First-principles data

Formula	Symmetry	Case	Method	Result
PdCuSbO	P4/nmm	on the lattice of PdCuAsO	r²SCAN+SOC	electronic density of states near the Fermi level (within about 0.2 eV) 0.408 states/eV per atom
La4In3Ga	R-3m	-	r²SCAN+SOC	electronic density of states near the Fermi level (within about 0.2 eV) 0.488 states/eV per atom
Ta3Mo5	Cmmm	-	rev-vdW-DF2	electronic density of states near the Fermi level (within about 0.2 eV) 0.527 states/eV per atom
Co4HfTiSi4	Cmmm, No. 65	-	DFT-PBEsol	electronic density of states near the Fermi level (within about 0.2 eV) 0.523 states/eV per atom; Hill-averaged shear modulus GH 108.3 GPa; E_VRH 275.5 GPa; Poisson's ratio (Hill) 0.271; longitudinal sound speed in the polycrystalline material 6.788 km s⁻¹; vt (polycrystal) 3.803 km s⁻¹